At the r2SCAN level, Ba2Sr2Ru2O9 (space group P321) shows a maximum local magnetic moment of 1.43 μ_B, a saturation magnetisation μ_0M_s of 0.00 T and an energy gain of the FM state over the most stable alternative spin configuration of -97 meV per magnetic atom.
At the r2SCAN level, triclinic Na2NiO7P2 (space group P-1) shows a theoretical Eg^dir of 3.29 eV.